crystal	symmetry	method	remark	highest Γ-point phonon frequency [cm⁻¹]
KHCl2	C2/c	r2SCAN	without LO-TO splitting	955